Mn substituting for Ag (Mn(Ag)) in silver(I) arsenate [P-43n] (1 in 12) was studied in LDA, where its density of states within about 0.4 eV of the Fermi energy equals 0.064 states/eV per atom, its spin polarization around the Fermi energy equals 14.24 %, its total magnetic moment per cell equals 4.982 μB and its maximum spin magnetic moment on a single atom equals 4.496 μB.

Within BEEF-vdW, W substituting for Nb (W(Nb)) in ZrNbMn2 [Fm-3m] (1 in 8) is found to have a density of states within about 0.4 eV of the Fermi energy of 0.843 states/eV per atom, a spin polarization around the Fermi energy of -19.25 % and a maximum spin magnetic moment on a single atom of 0.294 μB.

α-copper pyroarsenate was studied in GGA-PBEsol (remark: not the ground state; doubtful: the moment doesn't fit the electron count, so bands are partly filled on this k-mesh), where its density of states within about 0.4 eV of the Fermi energy equals 0.260 states/eV per atom, its spin polarization around the Fermi energy equals -4.95 % and its maximum spin magnetic moment on a single atom equals 0.549 μB.

Within GGA-PBEsol, Zn substituting for In (Zn(In)) in PdAu5In2 [Pbam] (25% Zn) is found to have a density of states within about 0.4 eV of the Fermi energy of 0.357 states/eV per atom.

ordered Zr0.25Ti1.75C [Pm] was studied in BEEF-vdW, where its density of states within about 0.4 eV of the Fermi energy equals 0.667 states/eV per atom.

Within HISS, Rh2AgZn3 [P4/mmm] is found to have a density of states within about 0.4 eV of the Fermi energy of 0.189 states/eV per atom.

Cr substituting for Nb (Cr(Nb)) in Nb2In [I4/mmm] (1 in 18) was studied in HSE, where its density of states within about 0.4 eV of the Fermi energy equals 0.522 states/eV per atom.

Within r²SCAN, a neutral He interstitial in TiTaW14 [Cmmm] (32-atom cell) is found to have a density of states within about 0.4 eV of the Fermi energy of 0.369 states/eV per atom.

Within r2SCAN+SOC, a neutral C interstitial (C(i)) in NbIr2Rh [P4/mmm] (32-atom cell) is found to have a density of states within about 0.4 eV of the Fermi energy of 0.447 states/eV per atom.

Within vdW-DF-cx, Pt2NiTe6 [P-31m] is found to have a density of states within about 0.4 eV of the Fermi energy of 0.461 states/eV per atom.

Within r²SCAN, TiRuRhAl [F-43m] is found to have a density of states within about 0.4 eV of the Fermi energy of 0.120 states/eV per atom.

Within r²SCAN, a neutral vacancy on the Te sublattice (V(Te)) (3-fold site) in Zr4InTe8 [R-3m] (26-atom cell) is found to have a density of states within about 0.4 eV of the Fermi energy of 0.461 states/eV per atom.

Within SOGGA, Ca2PdZn7 [C222] (remark: doubtful) is found to have a density of states within about 0.4 eV of the Fermi energy of 0.395 states/eV per atom.

Within LDA, Zr3Ni4Si4 [Immm] is found to have a density of states within about 0.4 eV of the Fermi energy of 0.420 states/eV per atom.

Ta substituting for Ti (Ta(Ti)) (next to 1 Pd and 13 Ti) in Ti4Pd [I4/mmm] (1 in 20) was studied in r2SCAN+SOC, where its density of states within about 0.4 eV of the Fermi energy equals 1.145 states/eV per atom.

Within HSE06+D3(BJ), MoVS2Se2 [Pm] is found to have a density of states within about 0.4 eV of the Fermi energy of 0.024 states/eV per atom, a spin polarization around the Fermi energy of 1.20 % and a maximum spin magnetic moment on a single atom of 1.173 μB.

Y8C3NS4 [R-3m] was studied in HISS, where its density of states within about 0.4 eV of the Fermi energy equals 0.124 states/eV per atom.

Zr substituting for U (Zr(U)) in UWB4 [Cmmm] (1 in 4) was studied in HSE, where its density of states within about 0.4 eV of the Fermi energy equals 0.264 states/eV per atom, its spin polarization around the Fermi energy equals 0.41 % and its maximum spin magnetic moment on a single atom equals 1.549 μB.

Ta2CrRu3 [R-3m] was studied in LDA, where its density of states within about 0.4 eV of the Fermi energy equals 1.025 states/eV per atom.

Within r²SCAN, a neutral Ni vacancy in UNi2P2 [I4/mmm] (25-atom cell) is found to have a density of states within about 0.4 eV of the Fermi energy of 0.736 states/eV per atom, a spin polarization around the Fermi energy of 42.88 %, a total magnetic moment per cell of 12.53 μB and a maximum spin magnetic moment on a single atom of 2.171 μB.

A neutral Ag antisite on the Cu site (Ag(Cu)) in Ag2Cu [P4/mmm] (24-atom cell) was studied in HLE17, where its density of states within about 0.4 eV of the Fermi energy equals 0.244 states/eV per atom.

LiZrMn2Se6 [P-3m1] was studied in r²SCAN, where its density of states within about 0.4 eV of the Fermi energy equals 0.302 states/eV per atom, its spin polarization around the Fermi energy equals 91.07 % and its maximum spin magnetic moment on a single atom equals 3.779 μB.

Within rev-vdW-DF2, hafnium ditelluride [P-3m1] (under -2.4% of biaxial strain in the (0001) plane) is found to have a density of states within about 0.4 eV of the Fermi energy of 0.317 states/eV per atom.

P substituting for C (P(C)) in Y5C [R-3m] (1 in 4) was studied in GGA-PBEsol, where its density of states within about 0.4 eV of the Fermi energy equals 1.220 states/eV per atom.

S substituting for N (S(N)) (site 2 of 4) in ordered Hf0.375Zr0.625N [P-1] (1 in 16) was studied in N12, where its density of states within about 0.4 eV of the Fermi energy equals 0.311 states/eV per atom.

Within MS1, Ir2Co2PbGeO12 [P31m] is found to have a density of states within about 0.4 eV of the Fermi energy of 0.553 states/eV per atom and a maximum spin magnetic moment on a single atom of 0.231 μB.

Zn substituting for In (Zn(In)) (next to 5 Ca, 3 In, 3 Pt and 1 Sn) in Ca2Pt2In3Sn [Cm] (8.33% Zn) was studied in r2SCAN+SOC, where its density of states within about 0.4 eV of the Fermi energy equals 0.357 states/eV per atom.

A neutral C interstitial (C(i)) in IrPd2Zn5 [I4/mmm] (32-atom cell) was studied in r2SCAN+SOC, where its density of states within about 0.4 eV of the Fermi energy equals 0.275 states/eV per atom.

Ga substituting for Sn (Ga(Sn)) in PdAuSn4 [P4/mmm] (1 in 16) was studied in GGA-PBEsol, where its density of states within about 0.4 eV of the Fermi energy equals 0.419 states/eV per atom.

Within HSE, Cr substituting for Ga (Cr(Ga)) in Mo2GaC MAX phase [P63/mmc] (1 in 8) is found to have a density of states within about 0.4 eV of the Fermi energy of 0.419 states/eV per atom, a spin polarization around the Fermi energy of 5.04 %, a total magnetic moment per cell of 4.043 μB and a maximum spin magnetic moment on a single atom of 3.873 μB.

Within LDA, CoCu3In6 [P3m1] is found to have a density of states within about 0.4 eV of the Fermi energy of 0.330 states/eV per atom.

Within r2SCAN+SOC, As substituting for Ge in Y4Ge2N [I4/mmm] (1 in 10) is found to have a density of states within about 0.4 eV of the Fermi energy of 0.600 states/eV per atom.